Computed values

When Si2H6 adsorbed on a-SiO<sub>2</sub> in the dried state (surface concentration of free OH: 1.4/nm²) with Si sites that are strained and exposed (in-plane cell area 1.45 nm², pressure of the gas 10 Pa) is calculated with transition-state theory on rev-vdW-DF2//r²SCAN+rVV10 (remark: not checked against measurements; a lower, reacted state exists; one patch of a glass that a learned potential made; the slab has a lower form), the log10 of the equilibrium site occupancy (fraction of sites) by the intact molecule at 250 °C, neglecting reactions is -7.7.